Computed values

According to r2SCAN+rVV10, the reaction O-GaMe2* + AcOH → O-GaMe(OAc)* + CH4 (co-reactant's ligand exchange; following O-H* + GaMe3 → O-GaMe2* + CH4; the grafted Ga is bonded to one O and one OH of the surface) on α-cristobalite SiO2(101) with a single-silanol surface concentration of 4.9 × 10¹⁴ cm⁻² (1.63 nm² supercell) has a TS bond length of the new H-C bond of 1.40 Å, a TS bond length of the new Ga-O bond of 1.97 Å, a TS bond length of the scissile O-H bond of 1.27 Å, a TS bond length of the scissile Ga-C bond of 2.11 Å and a saddle-point imaginary-mode frequency (lower bound) of 1103 cm^-1.
According to r2SCAN+rVV10, the reaction C5H5* + H* → CpH (ligand's removal by adsorbed hydrogen; following CpH → C5H5* + H*) on uncovered Al(111) surface (1.10 nm² surface cell) has a d(H–C) at the TS (bond formed) of 1.65 Å, a R(H-Al) in the transition-state geometry, shorter of the two bonds broken of 1.73 Å, a TS bond length of the longer of the two H–Al bonds that are cleaved of 3.35 Å, a TS bond length of the C–Al bond that is cleaved of 2.95 Å and a lower bound on the imaginary mode frequency at the first-order saddle point of 803 cm^-1.
At the r2SCAN+rVV10 level, the reaction N-H* + InMe3 → N-InMe2* + CH4 (first ligand exchange) on amorphous Si3N4 with 4.3 NH2 and 4.3 NH per nm² (1.16 nm² supercell) (remark: one patch of a glass that a learned potential made) shows a TS bond length of the new H-C bond of 1.52 Å, a TS bond length of the new In-N bond of 2.28 Å, a TS bond length of the scissile N-H bond of 1.24 Å, a TS bond length of the scissile In-C bond of 2.57 Å and a saddle-point imaginary-mode frequency (lower bound) of 1257 cm^-1.
At the r2SCAN+rVV10 level, the reaction NH3(g) + CH3* → NH2* + CH4(g) (exchange with a surface group; the molecule's H atom bonds to the surface group's C atom, and the rest of the molecule stays on the surface) at a surface Ga atom on otherwise clean GaN(10-10), with one Mg atom in the nearest like top site that isn't bonded to the site (a neighbouring N bears H, 1.32 nm² cell) shows a d(H–C) at the TS (bond formed) of 1.29 Å, a TS bond length of the N–H bond that is cleaved of 1.54 Å, a TS bond length of the Ga–C bond that is cleaved of 2.24 Å and a lower bound on the imaginary mode frequency at the first-order saddle point of 918 cm^-1.
At the r2SCAN+rVV10 level, the reaction O-H* + O-AlMe2* → (O)2AlMe* + CH4 (later ligand exchange; following O-H* + AlMe3 → O-AlMe2* + CH4; the grafted Al is bonded to one O and one OH of the surface) on hydroxylated monoclinic HfO2(-111), with 2.3 terminal OH and 2.3 bridging OH per nm² (1.31 nm² supercell) shows a TS bond length of the new H-C bond of 1.43 Å, a TS bond length of the scissile O-H bond of 1.26 Å, a TS bond length of the scissile Al-C bond of 2.12 Å and a saddle-point imaginary-mode frequency (lower bound) of 1337 cm^-1.
At the r2SCAN+rVV10 level, the reaction O-H* + ZnEt2 → O-ZnEt* + C2H6 (first ligand exchange) on hydroxylated monoclinic-phase ZrO2(-111) slab with 2.3 on-top OH, 2.3 bridging OH and 2.3 H2O per nm² (1.33 nm² surface cell) (remark: other bonds change too) shows a d(H–C) at the TS (bond formed) of 1.45 Å, a d(Zn–O) at the TS (bond formed) of 2.05 Å, a TS bond length of the O–H bond that is cleaved of 1.21 Å, a TS bond length of the Zn–C bond that is cleaved of 2.13 Å and a lower bound on the imaginary mode frequency at the first-order saddle point of 989 cm^-1.